Calculated properties

Bi2Ge2Po2Te3 in P3m1, #156 by r²SCAN+D4 => E_form -0.11 eV/atom
Fe3CrO6 in R32, #155 by r²SCAN+U => E_form -1.86 eV/atom
CuCo3S4 in I-42m, #121 by r2SCAN meta-GGA => E_form -0.45 eV/atom
NiBe3 in P4/mmm, #123 by r2SCAN meta-GGA => E_form -0.27 eV/atom
MnNi6AlH in F-43m by DFT (PBE) => E_form -0.25 eV/atom
Fe2B (diiron boride) in Fddd, #70 by DFT (PBE) => E_form -0.31 eV/atom [expt.: Fe2B (tetragonal, I4/mcm): formation enthalpy -0.246 eV/atom]
PbS2O6 in R-3, #148 by r²SCANh => E_form -1.35 eV/atom
Sc2Ir5AlB2 in P4/mbm, #127 by DFT (PBE) => E_form -0.91 eV/atom
Ni3Bi2Se2 in C2/m by DFT (PBE) => E_form -0.23 eV/atom
Ru4Pt5Pb in Cmmm, #65 by DFT (PBE) => E_form 0.01 eV/atom
U2GeN2 in I4/mmm, #139 by DFT (PBE) => E_form -1.04 eV/atom
KAgCrO4 in Cmcm, #63, spin-unpolarized by r²SCAN+U => E_form -1.58 eV/atom
Cs3Ni2Cl7 in I4/mmm by DFT (PBE) => E_form -1.32 eV/atom
Mn2TiReO6 in R3, #146 by r²SCAN+U => E_form -2.28 eV/atom
V3Re3Os2B4 in P1, #1, spin-unpolarized by r2SCAN meta-GGA => E_form -0.47 eV/atom
CrN (chromium mononitride) in P-3m1, #164 by r2SCAN meta-GGA => E_form -0.54 eV/atom [expt.: CrN (Fm-3m): formation enthalpy -117.2 kJ/mol (298 K)]
Sr3Zn5 in Fdd2, #43 by r2SCAN meta-GGA => E_form -0.17 eV/atom
BaSi2O4S in F-43m, #216 by HSE06 hybrid DFT => E_form -2.37 eV/atom
Ba3ZnTa2O9 (barium zinc tantalate) in Immm, #71 by r²SCANh => E_form -3.11 eV/atom
BaAg2SnS4 in I222, #23 by r2SCAN meta-GGA => E_form -0.93 eV/atom
KNiBrCl2 in P4/mmm, #123 by r²SCAN+rVV10 => E_form -1.42 eV/atom
Mg2Zn2TeSe3 in Fmm2 by HSEsol => E_form -1.02 eV/atom
KHg(CN)3 in Cmcm by r²SCAN+rVV10 => E_form 0.20 eV/atom
UNi3B2 in P6/mmm by r2SCAN meta-GGA => E_form -0.30 eV/atom